Simulation summary

| Crystal | Symmetry | System | Functional | Remark | Surface energy γ [J m⁻²] |
|---|---|---|---|---|---|
| Sr2Fe3Sb(PO4)6 | R3 | (2-1-16) surface | r2SCAN+U+rVV10 | perhaps lowered by a distortion | 1.1 |
| orthorhombic Bi₂Tl₃Rb₃ (170) surface | Cmcm | - | r2SCAN | perhaps lowered by a distortion | 0.2 |
| tetragonal NbHf₄N₅ (310) surface | I4/m | - | r2SCAN | - | 1.6 |
| Mo2MnB2 | P4/mbm | (100) surface | r2SCAN | - | 3.2 |
| KPbPS4 | Pnma | (201) surface | r2SCAN+rVV10 | - | 0.3 |
| tetragonal InCd₂LiTe₄ (102) surface | I4̄2m | - | r2SCAN+rVV10 | - | 0.4 |
| trigonal NaKSO₄ (0001) surface | P3m1 | - | r2SCAN+rVV10 | - | 0.5 |
| tetragonal Bi₄In₄K₃ (001) surface | I4/mmm | - | r2SCAN+rVV10 | - | 0.2 |
| orthorhombic SnMgN₂ (210) surface | Pna2₁ | - | r2SCAN+rVV10 | - | 2.0 |
| CaBe2Ge2-type Pd₂SrSb₂ (112) surface | - | - | r2SCAN | - | 0.7 |
| monoclinic Sn₂Zn₂As₃P (100) surface | C2 | - | r2SCAN+rVV10 | may be polar | 1.1 |
| tetragonal WZr₂Si₂ (111) surface | P4/mbm | - | r2SCAN | - | 2.3 |